Computed values

Formula; Symmetry; Method; Volume [Å³/atom]
TaW2Mo2; I4/mmm; DFT (PBE); 16.3